DFT results

| Crystal | Space group | System | Functional | Remark | Lowest principal component of the activation elastic dipole tensor, transition state minus the orientation average of the ground state (positive if the crystal expands) [eV] | ΔP_2 (ΔP_1 ≤ ΔP_2 ≤ ΔP_3), principal values of the saddle-point elastic dipole minus the orientation-averaged ground-state dipole, positive = expansive [eV] | Highest principal value of the activation elastic dipole tensor (saddle point minus orientation-averaged ground state, positive for expansion) [eV] |
|---|---|---|---|---|---|---|---|
| α-quartz GeO₂ | #152 | interstitial Ru (Ruᵢ) diffusion, path: the lowest for long-range travel along one line, charge +1 | DFT (r2SCAN) | the supercell may bias an open shell's anisotropy; not checked against measurements | -1.0 | 0.5 | 5.0 |